Formula	System	Theory	Remark	Result
perovskite SrTiO3 with 1 Al for Ti and 1 F for O in 4 formula units	lowest arrangement found, stress-free, space group P4	r2SCAN+rVV10	not checked against measurements	calculated band gap 2.01 eV
samarium-doped Hf0.5Zr0.5O2, antipolar orthorhombic phase (Pbca), 18.8% of cation sites doped, 4.69% of oxygen sites vacant as compensation	fully relaxed, single Hf13Zr13Sm6O61 SQS	DFT-r2SCAN	not checked against measurements; the antipolar phase is strongly distorted; 4f levels left out	calculated band gap (counting any defect levels) 4.27 eV
(In,Ta)-codoped Hf0.5Zr0.5O2 in the non-polar Pbcn phase, with In on 3.12% and Ta on 3.12% of cation sites	fully relaxed, single Hf15Zr15InTaO64 SQS	HSE06 on r2SCAN+rVV10 geometries	not checked against measurements	calculated band gap (counting any defect levels) 5.89 eV
tetragonal (P42/nmc) ZrO2 with La on 12.5% of the cation sites and compensating vacancies on 3.12% of the O sites	clamped to the polar phase's (111) plane at -2% biaxial strain, in its own lowest orientation, one quasi-random Zr28La4O62 cell	DFT-PBEsol	not checked against measurements; the tetragonal cell is distorted, and is tetragonal only on average	calculated band gap (counting any defect levels) 3.85 eV
wurtzite Zn0.67Mg0.33O with In on 8.33% of the cation sites and compensating vacancies on 4.17% of the cation sites	stress-free, one quasi-random Zn26Mg16In4O48 cell	DFT-HSE06	this method missed its lab check	calculated band gap (counting any defect levels) 2.78 eV
Hf0.5Zr0.5O2 (Pbcn, SG 60) with magnesium at 3.12% of cation sites, charge neutrality being kept by oxygen vacancies at 1.56% of oxygen sites	fully relaxed, single Zr16Hf15MgO63 SQS	r2SCAN+rVV10	not checked against measurements	calculated band gap (counting any defect levels) 4.32 eV
WSSe/WSe2 van der Waals bilayer (AbA CbC, upper layer ordered S-W-Se from the interface)	site order bottom to top, uppercase = anion, coherently strained layers	DFT (LDA)	not checked against measurements	calculated band gap 1.11 eV
rutile-structured TiO2 with Ti-site Sn substitution (1 in 8 f.u.)	(110) epilayer, biaxial strain +2%, SG Cm	DD-PBE0 on r2SCAN+rVV10 geometries	not checked against measurements	calculated band gap 3.30 eV
rutile TiO2 with 1 Ti replaced by Y and 1 O by F in a supercell of 8 formula units	lowest-energy configuration in the search, zero-stress geometry, symmetry Cm	DFT-PBEsol	not checked against measurements	calculated band gap 2.24 eV
(Zn, Ta) co-doped rutile TiO2 with 1 Zn and 2 Ta on Ti sites in 8 formula units	most stable configuration found, fully relaxed cell, orthorhombic Imm2	HSE06 on r2SCAN+rVV10 geometries	not checked against measurements	calculated band gap 3.64 eV
Ce-doped polar orthorhombic ZrO2 (Pca2₁) with Ce on 6.25% of cation sites	polar-phase (111) in-plane lattice, ε_∥ = -3%, this phase in its lowest-energy epitaxial orientation, single quasirandom Zr30Ce2O64 supercell	DFT (LDA)	not checked against measurements	calculated band gap (counting any defect levels) 2.26 eV
wurtzite AlN with Zn on 25% of the cation sites and Mo on 8.33% of the cation sites	stress-free, one quasi-random Al32Zn12Mo4N48 cell	r2SCAN+rVV10	the same calculation in HSE06 missed its lab check	calculated band gap (counting any defect levels) 0.05 eV